Simulation summary

At the DFT (PBEsol) level, Mg incorporated on the Zn sublattice in ZnTe (neutral charge state) shows a magnesium–tellurium distance for the 4 closest tellurium neighbors of 2.74 Å and a Mg–Te stretching force constant for the 4 nearest Te neighbors of 3.9 eV/Å².